Calculated properties

formula & system & theory & remark & log10 of the backward rate constant in s⁻¹ (300 °C, per site at unit coverages) \\
\hline
reaction SiH2Cl2* → SiH2Cl* + Cl* on Si-terminated MnP-type RhSi(011) (axes b < a < c) precovered with 4.4 CH2CHCH2 per nm² & supercell area of 1.58 nm² & harmonic transition-state theory on RPBE//rev-vdW-DF2 & the layer rearranges into a higher form than its reference, and a lower one may exist; the barrier may be too high, as the path starts above the reactants' lowest state & -9.9 \\